Q: What does r2SCAN meta-GGA give for Zr6Ag5 in I4/mmm?
A: The modulus of rigidity (G) is 38 GPa and the modulus of elasticity in tension is 101 GPa.